{"formula": "HfZrO4", "sg": "Pc", "case": "Si on Hf's site next to W on Hf's site, polar orthorhombic phase, Hf and Zr in alternate (001) planes, charge -1, spin 3/2, about C1 symmetry, nucleus: Hf with 7 O at 2.04 to 2.31 Å, 3.44 Å from the atom with the most spin", "xc": "PBEsol on HSE06 geometries", "remark": "hardly checked against measurements for such a metal; the isotropic part lacks core polarization", "Hf-177 isotropic HFCC [MHz]": 6.29, "¹⁷⁷Hf anisotropic hyperfine parameter b (A∥ = a + 2b) [MHz]": 0.21}
{"formula": "baddeleyite-type hafnium(IV) oxide", "case": "pair made of a lutetium-for-hafnium substitution and an yttrium-for-hafnium substitution, charge -1, spin 1/2, about C1 symmetry, nucleus: Hf with 7 O at 2.05 to 2.21 Å, 2.1 Å from the atom with the most spin", "xc": "r2SCAN on HSE06 geometries", "remark": "this charge is never the stable one; the isotropic part lacks core polarization", "Hf-177 isotropic HFCC [MHz]": -20.5, "¹⁷⁷Hf anisotropic hyperfine parameter b (A∥ = a + 2b) [MHz]": -0.70}
{"formula": "hafnium(IV) silicate", "sg": "I4₁/amd, #141", "case": "iron-for-hafnium substitution, charge -1, spin 5/2, about D2d symmetry, nucleus: Hf with 8 O at 2.06 to 2.28 Å, 3.56 Å from the atom with the most spin, mean of 4 alike", "xc": "DD-PBE0 on HSE06 geometries", "remark": "hardly checked against measurements for such a metal; the isotropic part lacks core polarization", "Hf-177 isotropic HFCC [MHz]": -0.74, "¹⁷⁷Hf anisotropic hyperfine parameter b (A∥ = a + 2b) [MHz]": 0.09}
{"formula": "C-type yttrium sesquioxide", "case": "pair made of a hafnium-for-yttrium substitution and an oxygen self-interstitial, charge 0, spin 1/2, on the Y site with 6 O at a mean 2.28 Å, about C1 symmetry, nucleus: Hf with 7 O at 2.11 to 2.23 Å, part of the defect, 2.11 Å from the atom with the most spin", "xc": "PBEsol on HSE06 geometries", "remark": "this charge is never the stable one; the isotropic part lacks core polarization", "Hf-177 isotropic HFCC [MHz]": -20.2, "¹⁷⁷Hf anisotropic hyperfine parameter b (A∥ = a + 2b) [MHz]": -0.74}